{"formula": "NiIrP", "sg": "F-43m, #216", "xc": "r²SCAN", "elongation of the Wulff shape": 1, "Wulff shape flatness": 1, "largest {hkl} Wulff area fraction [%]": 37, "average surface energy of the equilibrium crystal shape [J/m^2]": 1.585, "ΔEf (5 nm particle) [eV per atom]": -0.361, "particle sphericity from the Wulff construction": 0.97}
{"formula": "PaB12", "sg": "Fm-3m, #225", "xc": "r²SCAN", "elongation of the Wulff shape": 1, "Wulff shape flatness": 1, "average surface energy of the equilibrium crystal shape [J/m^2]": 3.04, "ΔEf (5 nm particle) [eV per atom]": -0.118, "particle sphericity from the Wulff construction": 0.98}